Relaxed structures from a DFT study of an ordered monolayer of the phosphonic acid C6H2F5O3P (R-PO(OH)2 → RPO3H* + ½ H2, R = pentafluorophenyl) on bare Rh(111)

They can include metastable forms, forms that only their symmetry keeps from distorting, and reference structures, such as a clean host or a free molecule. Many lattices were held, and may come from another functional. Learned potentials proposed many of the starting structures, and made any amorphous part.

A slab (12 C, 10 F, 2 H, 6 O, 2 P and 32 Rh atoms), relaxed in rev-vdW-DF2 with the first 16 atoms held:
64
Lattice="-8.0357 4.6394 0 -2.6785 -4.6394 0 0 0 36" pbc="T T F"
Rh -2.679 -3.093 1
Rh -6.696 -0.773 1
Rh -4.018 -0.773 1
Rh -1.339 -0.773 1
Rh -8.036 1.546 1
Rh -5.357 1.546 1
Rh -2.679 1.546 1
Rh -6.696 3.866 1
Rh -5.357 -1.546 3.187
Rh -2.679 -1.547 3.187
Rh -9.375 0.773 3.187
Rh -6.696 0.773 3.187
Rh -4.018 0.773 3.187
Rh -1.339 0.773 3.187
Rh -8.036 3.093 3.187
Rh -5.357 3.093 3.187
Rh -4.012 -2.309 5.363
Rh -10.708 0.001 5.357
Rh -8.036 -0.008 5.368
Rh -5.358 -0.016 5.377
Rh -2.672 0.003 5.368
Rh -9.361 2.327 5.377
Rh -6.703 2.308 5.364
Rh -4.016 2.313 5.357
Rh -5.334 -3.069 7.52
Rh -2.665 -3.089 7.479
Rh -5.353 1.532 7.479
Rh -6.703 3.836 7.522
Rh -6.687 -0.788 7.551
Rh -4.004 -0.763 7.57
Rh -1.319 -0.774 7.55
Rh -8.038 1.534 7.571
O -3.869 -0.622 9.726
O -8.092 1.347 9.726
O -5.284 -3.01 9.813
O -6.919 -0.978 9.755
O -1.27 -0.474 9.755
O -6.729 3.765 9.81
H -6.008 -2.33 10.032
H -7.681 4.052 10.03
P -8.073 -0.085 10.219
P -2.62 0.078 10.221
F -2.439 -2.366 11.901
F -5.867 0.979 11.901
C -8.016 -0.056 12.03
C -2.617 0.013 12.032
F -5.511 -2.261 12.385
F -7.493 3.585 12.382
C -6.874 0.467 12.65
C -2.501 -1.238 12.651
C -9.01 -0.556 12.877
C -2.683 1.122 12.879
C -2.429 -1.38 14.032
C -6.716 0.473 14.03
C -8.875 -0.562 14.262
C -2.613 1.008 14.264
F -2.307 -2.605 14.591
F -5.594 0.978 14.591
C -2.483 -0.25 14.848
C -7.721 -0.048 14.846
F -5.372 -2.53 15.042
F -7.189 3.592 15.039
F -2.421 -0.377 16.18
F -7.58 -0.04 16.178

A slab (12 C, 10 F, 2 H, 6 O, 2 P and 32 Rh atoms), relaxed in rev-vdW-DF2 with the first 16 atoms held:
64
Lattice="-9.3749 2.3197 0 -2.6785 -4.6394 0 0 0 36" pbc="T T F"
Rh -8.036 -3.093 1
Rh -5.357 -3.093 1
Rh -2.679 -3.093 1
Rh -9.375 -0.773 1
Rh -6.696 -0.773 1
Rh -4.018 -0.773 1
Rh -1.339 -0.773 1
Rh -8.036 1.546 1
Rh -4.018 -3.866 3.187
Rh -10.714 -1.547 3.187
Rh -8.036 -1.546 3.187
Rh -5.357 -1.547 3.187
Rh -2.679 -1.547 3.187
Rh -9.375 0.773 3.187
Rh -6.696 0.773 3.187
Rh -4.018 0.773 3.187
Rh -8.038 -0.003 5.346
Rh -2.673 -4.628 5.373
Rh -9.377 -2.328 5.367
Rh -6.701 -2.33 5.382
Rh -4.019 -2.314 5.368
Rh -1.338 -2.316 5.352
Rh -5.356 -0.003 5.36
Rh -2.679 0.013 5.365
Rh -9.37 -0.778 7.511
Rh -6.711 -0.78 7.484
Rh -1.331 -0.774 7.484
Rh -4.002 -0.749 7.527
Rh -8.061 1.519 7.543
Rh -8.036 -3.096 7.59
Rh -5.357 -3.081 7.576
Rh -2.659 -3.091 7.558
O -8.134 1.299 9.634
O -5.239 -2.942 9.716
O -2.645 -2.829 9.727
O -3.94 -0.709 9.825
O -5.531 1.335 9.808
H -4.653 -0.007 10.041
P -3.982 -2.261 10.215
O -9.528 -1.193 10.208
H -10.463 -0.802 10.166
P -9.563 -2.778 10.298
F -6.776 -0.871 11.45
F -1.151 -0.121 11.793
C -3.956 -2.386 12.019
C -7.055 1.421 12.051
C -7.005 0.067 12.401
F -4.054 -0.029 12.456
C -3.889 -3.665 12.587
C -3.995 -1.308 12.907
F -10.066 -0.981 12.865
C -9.972 -2.316 13.092
C -7.166 -0.374 13.708
C -3.872 -3.866 13.963
F -7.118 -1.694 14.002
C -3.989 -1.483 14.288
C -10.128 -2.73 14.413
F -1.125 -0.477 14.471
C -7.389 0.553 14.726
C -3.927 -2.769 14.822
F -4.055 -0.414 15.11
F -10.35 -1.823 15.387
F -7.55 0.138 15.99
F -3.922 -2.95 16.149

A slab (12 C, 10 F, 2 H, 6 O, 2 P and 32 Rh atoms), relaxed in rev-vdW-DF2 with the first 16 atoms held:
64
Lattice="-8.0357 4.6394 0 -2.6785 -4.6394 0 0 0 36" pbc="T T F"
Rh -2.679 -3.093 1
Rh -6.696 -0.773 1
Rh -4.018 -0.773 1
Rh -1.339 -0.773 1
Rh -8.036 1.546 1
Rh -5.357 1.546 1
Rh -2.679 1.546 1
Rh -6.696 3.866 1
Rh -5.357 -1.546 3.187
Rh -2.679 -1.547 3.187
Rh -9.375 0.773 3.187
Rh -6.696 0.773 3.187
Rh -4.018 0.773 3.187
Rh -1.339 0.773 3.187
Rh -8.036 3.093 3.187
Rh -5.357 3.093 3.187
Rh -6.689 2.32 5.348
Rh -6.685 -2.313 5.379
Rh -4.017 -2.327 5.373
Rh -10.706 -0.001 5.356
Rh -8.026 0.002 5.37
Rh -5.35 -0.007 5.367
Rh -2.68 -0.006 5.361
Rh -9.374 2.311 5.371
Rh -9.358 -0.779 7.512
Rh -4.003 -0.784 7.539
Rh -1.327 -0.781 7.484
Rh -5.346 1.549 7.488
Rh -2.699 1.515 7.543
Rh -8.018 1.582 7.535
Rh -2.656 -3.106 7.554
Rh -6.69 -0.775 7.571
O -2.693 1.296 9.646
O -7.813 1.774 9.616
O -2.774 -3.176 9.737
O -6.631 -0.536 9.78
O -4.169 -1.109 10.009
H -5.139 -0.753 10.044
P -4.137 -2.684 10.239
H -9.865 0.291 10.186
O -9.079 -0.354 10.296
P -7.705 0.424 10.314
F -5.201 1.693 11.316
F -1.38 -0.707 11.59
C -4.178 -3 12.021
C -7.297 0.808 12.037
C -6.077 1.439 12.313
C -1.461 0.315 12.475
F -4.28 -0.696 12.671
C -4.238 -2.01 13.005
F -9.341 -0.027 12.976
C -8.132 0.567 13.132
C -5.705 1.792 13.603
C -1.471 -0.002 13.827
F -4.51 2.385 13.833
F -1.407 -1.293 14.227
C -4.259 -2.301 14.364
C -7.781 0.911 14.434
C -6.558 1.531 14.673
C -4.211 -3.628 14.782
F -4.331 -1.305 15.271
F -8.626 0.657 15.454
F -6.201 1.88 15.918
F -1.545 0.708 16.087

A slab (12 C, 10 F, 2 H, 6 O, 2 P and 32 Rh atoms), relaxed in rev-vdW-DF2 with the first 16 atoms held:
64
Lattice="-5.3571 -9.2788 0 4.0178 -2.3197 0 0 0 36" pbc="T T F"
Rh -1.339 -10.052 1
Rh -2.679 -7.732 1
Rh 0 -7.732 1
Rh -1.339 -5.413 1
Rh 1.339 -5.413 1
Rh 0 -3.093 1
Rh 2.679 -3.093 1
Rh 1.339 -0.773 1
Rh -4.018 -8.505 3.187
Rh -1.339 -8.505 3.187
Rh -2.679 -6.186 3.187
Rh 0 -6.186 3.187
Rh -1.339 -3.866 3.187
Rh 1.339 -3.866 3.187
Rh 0 -1.546 3.187
Rh 2.679 -1.546 3.187
Rh -5.352 -9.279 5.341
Rh 1.342 -2.324 5.34
Rh -2.661 -9.276 5.374
Rh -4.013 -6.963 5.364
Rh -1.336 -6.958 5.373
Rh -2.677 -4.643 5.374
Rh 0.006 -4.642 5.364
Rh -1.333 -2.336 5.374
Rh -2.668 -7.749 7.543
Rh 0.01 -7.734 7.53
Rh -1.332 -5.419 7.529
Rh 1.359 -5.413 7.544
Rh 0.022 -3.055 7.548
Rh 2.69 -3.088 7.484
Rh 1.341 -0.785 7.485
Rh -1.361 -10.09 7.551
O -1.267 -10.325 9.681
O -2.717 -7.648 9.724
O 1.249 -5.413 9.728
O 0.276 -3.011 9.675
O -0.215 -7.988 9.988
H -1.198 -7.692 10.032
O -1.221 -5.088 10.005
H -1.968 -4.383 10.041
P -4.098 -7.244 10.242
P 0.212 -4.416 10.245
F -3.499 -9.77 11.712
F 2.707 -3.655 11.692
C -4.073 -7.477 12.038
C 0.437 -4.303 12.039
C -3.736 -8.738 12.549
C 1.701 -3.957 12.539
F -0.692 -7.547 12.585
F -1.827 -4.868 12.608
C -0.305 -8.787 12.973
C -0.557 -4.579 12.985
C -3.608 -8.971 13.915
C 1.975 -3.934 13.903
C -0.185 -8.997 14.345
F -3.256 -10.192 14.374
C -0.308 -4.556 14.355
F 3.211 -3.624 14.35
C -3.837 -7.935 14.82
C 0.967 -4.239 14.818
F -0.441 -7.993 15.21
F -1.301 -4.821 15.229
F -3.722 -8.155 16.137
F 1.222 -4.208 16.133

A slab (12 C, 10 F, 2 H, 6 O, 2 P and 40 Rh atoms), relaxed in rev-vdW-DF2 with the first 20 atoms held:
72
Lattice="-6.6963 -11.5984 0 4.0178 -2.3197 0 0 0 36" pbc="T T F"
Rh -2.679 -12.372 1
Rh -4.018 -10.052 1
Rh -1.339 -10.052 1
Rh -2.678 -7.732 1
Rh 0 -7.732 1
Rh -1.339 -5.413 1
Rh 1.339 -5.413 1
Rh 0 -3.093 1
Rh 2.679 -3.093 1
Rh 1.339 -0.773 1
Rh -5.357 -10.825 3.187
Rh -2.678 -10.825 3.187
Rh -4.018 -8.505 3.187
Rh -1.339 -8.505 3.187
Rh -2.679 -6.186 3.187
Rh 0 -6.186 3.187
Rh -1.339 -3.866 3.187
Rh 1.339 -3.866 3.187
Rh 0 -1.547 3.187
Rh 2.679 -1.547 3.187
Rh -1.344 -11.604 5.343
Rh -2.682 -9.28 5.33
Rh -0.002 -9.274 5.329
Rh -1.337 -6.951 5.343
Rh -6.693 -11.595 5.383
Rh -4.022 -11.605 5.36
Rh -2.669 -4.63 5.375
Rh -0.004 -4.639 5.366
Rh 2.672 -4.633 5.377
Rh 1.33 -2.319 5.378
Rh -2.648 -12.324 7.546
Rh -4.002 -10.019 7.491
Rh -1.332 -10.037 7.498
Rh -0.021 -7.766 7.492
Rh -2.692 -7.749 7.499
Rh -1.381 -5.461 7.547
Rh -0.004 -3.09 7.542
Rh 2.682 -3.097 7.542
Rh -5.342 -12.36 7.557
Rh 1.326 -5.429 7.557
O -2.689 -12.104 9.663
O -1.33 -5.679 9.662
O 1.232 -5.335 9.776
O 1.443 -0.839 9.773
O -0.279 -3.34 9.95
H -1.263 -3.054 10.027
O 2.949 -2.838 9.961
H -0.084 -0.802 10.033
P -0.156 -4.919 10.249
P -3.867 -12.856 10.251
F -5.436 -9.82 12.036
F -2.612 -5.63 12.029
C -3.754 -12.707 12.055
C -0.277 -5.056 12.053
F 2.012 -4.431 12.323
F 0.649 -1.724 12.318
C -2.556 -12.388 12.714
C -1.476 -5.375 12.709
C 0.82 -4.77 12.872
C 1.84 -1.386 12.871
C -2.473 -12.342 14.105
C -1.566 -5.411 14.101
C 0.757 -4.802 14.26
C 1.899 -1.346 14.259
F -5.319 -9.727 14.706
F -2.739 -5.703 14.699
C -3.594 -12.623 14.884
C -0.448 -5.123 14.882
F 1.85 -4.526 15.003
F 0.801 -1.614 14.998
F -3.516 -12.587 16.22
F -0.533 -5.15 16.219

A slab (12 C, 10 F, 2 H, 6 O, 2 P and 40 Rh atoms), relaxed in rev-vdW-DF2 with the first 20 atoms held:
72
Lattice="-6.6963 -11.5984 0 4.0178 -2.3197 0 0 0 36" pbc="T T F"
Rh -2.679 -12.372 1
Rh -4.018 -10.052 1
Rh -1.339 -10.052 1
Rh -2.678 -7.732 1
Rh 0 -7.732 1
Rh -1.339 -5.413 1
Rh 1.339 -5.413 1
Rh 0 -3.093 1
Rh 2.679 -3.093 1
Rh 1.339 -0.773 1
Rh -5.357 -10.825 3.187
Rh -2.678 -10.825 3.187
Rh -4.018 -8.505 3.187
Rh -1.339 -8.505 3.187
Rh -2.679 -6.186 3.187
Rh 0 -6.186 3.187
Rh -1.339 -3.866 3.187
Rh 1.339 -3.866 3.187
Rh 0 -1.547 3.187
Rh 2.679 -1.547 3.187
Rh -1.349 -6.957 5.343
Rh 1.339 -6.951 5.339
Rh 4.011 -2.315 5.337
Rh -4.018 -11.588 5.352
Rh -5.345 -9.272 5.385
Rh -2.678 -9.281 5.366
Rh -0.004 -9.284 5.354
Rh 0.012 -4.631 5.381
Rh -1.339 -2.323 5.366
Rh 1.334 -2.323 5.358
Rh -2.688 -12.395 7.503
Rh -2.664 -7.704 7.539
Rh 0.004 -7.725 7.482
Rh -1.343 -5.429 7.491
Rh 2.692 -3.073 7.518
Rh 1.337 -0.774 7.498
Rh -4.039 -10.082 7.575
Rh -1.334 -10.058 7.551
Rh 1.325 -5.432 7.554
Rh 0.016 -3.086 7.575
O 1.434 -5.731 9.641
O -3.893 -10.176 9.712
O -1.328 -9.796 9.748
O -0.03 -2.988 9.758
O -2.848 -7.816 9.9
H -3.828 -7.516 9.987
P -2.714 -9.381 10.242
H 1.43 -3.17 10.248
P -1.426 -2.698 10.328
O 2.41 -3.449 10.355
F -0.943 -5.488 11.21
F -2.115 -11.795 11.855
C -2.733 -9.502 12.046
C -1.428 -3.303 12.037
C -1.156 -4.662 12.255
F -3.405 -7.228 12.452
C -2.422 -10.736 12.635
C -3.048 -8.451 12.916
F 2.014 -3.533 13.07
C 2.334 -4.843 13.172
C -1.084 -5.21 13.531
F -0.773 -6.515 13.702
C -2.395 -10.916 14.014
C -3.031 -8.607 14.3
F -2.069 -12.112 14.545
C -1.643 -3.057 14.46
C -1.33 -4.404 14.642
C -2.697 -9.842 14.853
F -3.349 -7.572 15.104
F 2.101 -4.601 15.528
F -1.274 -4.925 15.876
F -2.674 -10 16.183

A slab (12 C, 10 F, 2 H, 6 O, 2 P and 40 Rh atoms), relaxed in rev-vdW-DF2 with the first 20 atoms held:
72
Lattice="-9.3749 6.9591 0 -2.6785 -4.6394 0 0 0 36" pbc="T T F"
Rh -2.678 -3.093 1
Rh -6.696 -0.773 1
Rh -4.018 -0.773 1
Rh -1.339 -0.773 1
Rh -10.714 1.546 1
Rh -8.036 1.546 1
Rh -5.357 1.546 1
Rh -2.678 1.546 1
Rh -9.375 3.866 1
Rh -6.696 3.866 1
Rh -5.357 -1.546 3.187
Rh -2.679 -1.546 3.187
Rh -9.375 0.773 3.187
Rh -6.696 0.773 3.187
Rh -4.018 0.773 3.187
Rh -1.339 0.773 3.187
Rh -10.714 3.093 3.187
Rh -8.036 3.093 3.187
Rh -5.357 3.093 3.187
Rh -9.375 5.413 3.187
Rh -8.032 4.633 5.347
Rh -4.036 -2.33 5.37
Rh -1.35 -2.32 5.357
Rh -8.03 0.003 5.372
Rh -5.358 -0.005 5.364
Rh -2.687 -0.008 5.371
Rh -0.016 -0.01 5.362
Rh -9.369 2.311 5.361
Rh -6.697 2.324 5.367
Rh -4.017 2.323 5.375
Rh -2.66 -3.118 7.499
Rh -4.025 -0.806 7.531
Rh -10.716 1.554 7.501
Rh -5.363 1.554 7.487
Rh -9.379 3.866 7.5
Rh -6.709 3.889 7.535
Rh -6.688 -0.779 7.565
Rh -1.312 -0.802 7.574
Rh -2.689 1.537 7.565
Rh -8.041 1.589 7.58
O -1.477 -0.836 9.707
O -2.85 1.39 9.698
O -3.975 -0.928 9.808
O -6.623 -0.654 9.806
O -7.92 1.592 9.809
O -6.539 4.073 9.909
H -4.926 -0.702 10.059
P -2.679 -0.039 10.186
H -6.748 3.132 10.163
P -7.818 0.156 10.296
F -3.122 -3.585 11.804
C -2.586 0.02 11.994
C -7.789 0.137 12.108
F -4.993 2.393 12.063
F -4.738 -0.96 12.4
F -7.94 2.521 12.373
C -1.436 0.567 12.579
C -5.008 3.55 12.776
C -3.573 -0.437 12.869
C -7.837 1.284 12.91
C -1.27 0.641 13.959
C -4.929 3.454 14.158
C -3.434 -0.375 14.251
C -7.769 1.214 14.3
F -2.827 -3.465 14.487
C -2.275 0.167 14.802
F -4.819 2.251 14.761
C -7.645 -0.024 14.929
F -7.811 2.34 15.04
F -4.421 -0.825 15.057
F -2.132 0.242 16.134
F -7.566 -0.099 16.264

A slab (6 C, 5 F, 1 H, 3 O, 1 P and 24 Rh atoms), relaxed in rev-vdW-DF2 with the first 12 atoms held:
40
Lattice="-4.0178 -6.9591 0 4.0178 -2.3197 0 0 0 36" pbc="T T F"
Rh 0 -7.732 1
Rh -1.339 -5.413 1
Rh 1.339 -5.413 1
Rh 0 -3.093 1
Rh 2.679 -3.093 1
Rh 1.339 -0.773 1
Rh -2.679 -6.186 3.187
Rh 0 -6.186 3.187
Rh -1.339 -3.866 3.187
Rh 1.339 -3.866 3.187
Rh 0 -1.547 3.187
Rh 2.679 -1.547 3.187
Rh 2.672 -4.639 5.333
Rh 0.003 -9.271 5.363
Rh -1.339 -6.956 5.373
Rh -2.682 -4.652 5.386
Rh -0.009 -4.646 5.352
Rh 1.336 -2.308 5.351
Rh 1.352 -5.385 7.502
Rh -0.002 -3.082 7.503
Rh 2.661 -3.112 7.497
Rh 1.318 -0.803 7.547
Rh -0.001 -7.737 7.554
Rh -1.327 -5.374 7.566
O -0.17 -7.819 9.745
O -1.155 -5.42 9.701
O -2.651 -7.518 9.924
H -3.396 -6.821 10.009
P -1.224 -6.833 10.243
C -1.129 -6.752 12.05
F -1.759 -4.436 12.153
F 3.454 -2.115 12.191
C -0.801 -7.888 12.802
C -1.387 -5.576 12.771
C -0.694 -7.863 14.188
C -1.297 -5.531 14.161
F -1.57 -4.388 14.822
F -0.348 -8.973 14.871
C -0.944 -6.674 14.874
F -0.853 -6.636 16.21

A slab (6 C, 5 F, 1 H, 3 O, 1 P and 24 Rh atoms), relaxed in rev-vdW-DF2 with the first 12 atoms held:
40
Lattice="-6.6964 2.3197 0 -2.6785 -4.6394 0 0 0 36" pbc="T T F"
Rh -5.357 -3.093 1
Rh -2.679 -3.093 1
Rh -6.696 -0.773 1
Rh -4.018 -0.773 1
Rh -1.339 -0.773 1
Rh -5.357 1.546 1
Rh -4.018 -3.866 3.187
Rh -8.036 -1.547 3.187
Rh -5.357 -1.547 3.187
Rh -2.679 -1.547 3.187
Rh -6.696 0.773 3.187
Rh -4.018 0.773 3.187
Rh -6.684 -2.329 5.366
Rh -4.022 -2.319 5.374
Rh -1.341 -2.318 5.353
Rh -5.349 -0.005 5.351
Rh -2.675 -0.003 5.379
Rh -0.007 -0.005 5.356
Rh -2.66 -3.111 7.492
Rh -6.705 -0.782 7.498
Rh -4.041 -0.77 7.536
Rh -5.364 1.553 7.501
Rh -5.365 -3.078 7.583
Rh -1.312 -0.802 7.565
O -1.395 -0.872 9.715
O -5.262 -3.189 9.8
O -3.982 -0.647 9.869
H -4.196 -1.593 10.109
P -2.524 -0.007 10.242
F -2.352 -2.481 11.893
C -2.461 -0.102 12.049
F -5.3 -2.374 12.424
C -2.344 -1.36 12.654
C -5.188 -3.634 12.904
C -2.253 -1.521 14.032
C -5.112 -3.77 14.289
F -2.139 -2.751 14.574
C -2.301 -0.397 14.856
F -5.154 -2.681 15.082
F -2.224 -0.535 16.187

A slab (6 C, 5 F, 1 H, 3 O, 1 P and 24 Rh atoms), relaxed in rev-vdW-DF2 with the first 12 atoms held:
40
Lattice="-4.0178 -6.9591 0 4.0178 -2.3197 0 0 0 36" pbc="T T F"
Rh 0 -7.732 1
Rh -1.339 -5.413 1
Rh 1.339 -5.413 1
Rh 0 -3.093 1
Rh 2.679 -3.093 1
Rh 1.339 -0.773 1
Rh -2.679 -6.186 3.187
Rh 0 -6.186 3.187
Rh -1.339 -3.866 3.187
Rh 1.339 -3.866 3.187
Rh 0 -1.547 3.187
Rh 2.679 -1.547 3.187
Rh -0.001 -9.275 5.34
Rh 1.335 -2.321 5.34
Rh 1.343 -6.951 5.372
Rh -1.337 -6.949 5.358
Rh -0.003 -4.653 5.397
Rh 2.672 -4.646 5.353
Rh -0.02 -7.753 7.506
Rh 0.017 -3.061 7.504
Rh 2.685 -3.072 7.51
Rh 1.328 -0.78 7.509
Rh -1.347 -5.428 7.575
Rh 1.352 -5.38 7.573
O -1.494 -5.466 9.703
O 1.687 -5.323 9.664
H -0.493 -6.535 10.334
P -2.325 -4.351 10.376
O 0.227 -7.2 10.617
F -0.784 -1.913 11.636
C -1.524 -4.17 11.989
C -0.78 -3.044 12.37
F -2.141 -6.413 12.498
C -1.457 -5.295 12.825
C 0.008 -3.046 13.522
F 0.715 -1.956 13.869
C -0.668 -5.325 13.97
C 0.072 -4.193 14.313
F -0.597 -6.432 14.732
F 0.85 -4.208 15.409
